formula, symmetry, case, method, energy above the competing phase assemblage at the GGA-PBEsol level [meV per atom]
monoclinic Ga₂Y₄O₉, P2₁/c, compare: mixture, PBEsol against the same mixture relaxed again, 34
cubic AlPtSc₄, F-43m, compare: mixture, PBEsol against the same mixture relaxed again, 13
monoclinic Ta₂Hf₂C₃, C2/m, compare: mixture, PBEsol against the same mixture relaxed again, 13
Sc3ZrO, Cm, compare: mixture, PBEsol against the same mixture relaxed again, 0.0
monoclinic Al₂Ge₂O₇, C2/c, compare: mixture, PBEsol against the same mixture relaxed again, 46